Calculated properties

| formula | symmetry | system | theory | remark | energy of sulfur adsorption with the revised Perdew–Burke–Ernzerhof (RPBE) functional [eV] |
|---|---|---|---|---|---|
| B2GdIr3 (10-10) surface | P6/mmm, no. 191 | slab: large | RPBE | relaxed again to a c axis 7% longer than its try's | -2.88 |
| AgHf2 (103) surface | I4/mmm, no. 139 | slab: large | RPBE | - | -3.19 |
| Cu3La (101) surface | Pnma, no. 62 | - | RPBE | - | -2.522 |
| Co2Ge4Tb3 (001) surface | C2/m, no. 12 | - | RPBE | - | -2.59 |
| Ir2U (110) surface | Fd-3m, no. 227 | - | RPBE | - | -2.17 |
| PdSn3Y3 (010) surface | C2/m, no. 12 | slab: large | RPBE | - | -3.726 |
| Pr2Ni3Ga | R-3m | (0001) surface, slab: large | RPBE | - | -3.02 |
| B4MoSc (001) surface | Immm, no. 71 | slab: large | RPBE | - | -3.38 |